Simulation summary

1. NiSi₂(111) with an YH₂(111) overlayer, fit 2: r2SCAN+rVV10 ideal work of separation (W_sep) 1.91 J/m^2, minimum distance across the interface d_min 2.73 Å, contact potential difference (CPD) -1.84 eV
2. NdCd(110) with a PrCd(110) overlayer: r2SCAN+rVV10 ideal work of separation (W_sep) 2.02 J/m^2, minimum distance across the interface d_min 3.34 Å, contact potential difference (CPD) -0.0341 eV
3. SrTiO₃(100) with an ε-GaSe(0001) overlayer: r2SCAN+rVV10 ideal work of separation (W_sep) 0.330 J/m^2, minimum distance across the interface d_min 3.16 Å, interfacial dipole -0.135 eV
4. P2/c ScNbO4(010) on P63mc ZnO(10-10): r2SCAN+rVV10 ideal work of separation (W_sep) 1.82 J/m^2, minimum distance across the interface d_min 1.98 Å, interfacial dipole -0.321 eV
5. HgI₂(001) with a Cu₂HgSiTe₄(001) overlayer: r2SCAN+rVV10 ideal work of separation (W_sep) 0.336 J/m^2, minimum distance across the interface d_min 2.81 Å, interfacial dipole 0.264 eV
6. ferroelectric orthorhombic ZrO₂(100) with a CaO₂(001) overlayer: r2SCAN+rVV10 ideal work of separation (W_sep) 0.853 J/m^2, minimum distance across the interface d_min 2.16 Å, interfacial dipole -1.35 eV
7. Bi₁₂GeO₂₀(100) with a Cu(100) overlayer, fit 2: r2SCAN+rVV10 (remark: this method failed a lab check: work of separation) ideal work of separation (W_sep) 1.05 J/m^2
8. W₅Si₃(110) with a hexagonal La(0001) overlayer: r2SCAN+rVV10 ideal work of separation (W_sep) 2.90 J/m^2, minimum distance across the interface d_min 2.95 Å, contact potential difference (CPD) -1.29 eV
9. Pd(111) on ZnGa2O4(001) (spinel structure): r2SCAN+rVV10 (remark: this method failed a lab check: a work of adhesion's change between two substrates) separation work 1.39 J/m^2, work of adhesion (lesser of the work of separation and twice the metal surface energy) 1.39 J/m^2, θc 105 °
10. YInO₃(101̄0) with a Pt(100) overlayer: r2SCAN+rVV10 (remark: this method failed a lab check: work of separation) ideal work of separation (W_sep) 1.80 J/m^2
11. LaNi₂(111) with an InTe(111) overlayer: r2SCAN+rVV10 ideal work of separation (W_sep) 2.38 J/m^2, minimum distance across the interface d_min 2.52 Å, contact potential difference (CPD) 1.44 eV
12. CsO(010) with a hexagonal BN(0001) overlayer, fit 2: r2SCAN+rVV10 ideal work of separation (W_sep) 0.353 J/m^2, minimum distance across the interface d_min 2.89 Å, interfacial dipole 0.373 eV
13. SnO₂(101) with a K₂SO₄(100) overlayer: r2SCAN+rVV10 ideal work of separation (W_sep) 0.563 J/m^2, minimum distance across the interface d_min 2.09 Å, interfacial dipole -1.20 eV
14. SnO(001) with a BaSnO₃(100) overlayer: r2SCAN+rVV10 ideal work of separation (W_sep) 0.969 J/m^2, minimum distance across the interface d_min 2.06 Å, interfacial dipole 0.0446 eV
15. Fm-3m DyH2(111) on F-43m GaSb(110): r2SCAN+rVV10 (remark: this method failed a lab check: work of separation) ideal work of separation (W_sep) 1.10 J/m^2
16. InGaN₂(010) [wurtzite (10-10)] with a Ta(100) overlayer: r2SCAN+rVV10 (remark: this method failed a lab check: work of separation) ideal work of separation (W_sep) 3.51 J/m^2
17. LaN(100) with a Pb₂OClF(010) overlayer: r2SCAN+rVV10 ideal work of separation (W_sep) 0.412 J/m^2, minimum distance across the interface d_min 3.16 Å, interfacial dipole 0.910 eV
18. R3m InSe(0001) on C2/c SrSiO3(11-1): r2SCAN+rVV10 ideal work of separation (W_sep) 0.259 J/m^2, minimum distance across the interface d_min 2.23 Å, interfacial dipole 0.277 eV
19. P-62m Pt2Ge(11-21) on Pnma NiSi(111): r2SCAN+rVV10 ideal work of separation (W_sep) 3.15 J/m^2, minimum distance across the interface d_min 2.31 Å, contact potential difference (CPD) 0.735 eV
20. Zr₂Si(101) with a Ru₂Si(001) overlayer: r2SCAN+rVV10 ideal work of separation (W_sep) 4.52 J/m^2, minimum distance across the interface d_min 2.37 Å, contact potential difference (CPD) 1.36 eV
21. I4/mmm In(001) on Cmcm HfSi2(010): r2SCAN+rVV10 ideal work of separation (W_sep) 1.55 J/m^2, minimum distance across the interface d_min 2.74 Å, contact potential difference (CPD) -0.342 eV
22. P63/mmc La(0001) on Fm-3m BaS(100): r2SCAN+rVV10 (remark: this method failed a lab check: work of separation) ideal work of separation (W_sep) 0.806 J/m^2
23. MoSe₂(0001) with a ZnO(0001)A overlayer: r2SCAN+rVV10 ideal work of separation (W_sep) 0.566 J/m^2, minimum distance across the interface d_min 2.73 Å, interfacial dipole 0.510 eV
24. P42/mnm ZnF2(100) on Pm-3m SrTiO3(110): r2SCAN+rVV10 ideal work of separation (W_sep) 1.82 J/m^2, minimum distance across the interface d_min 1.92 Å, interfacial dipole 1.18 eV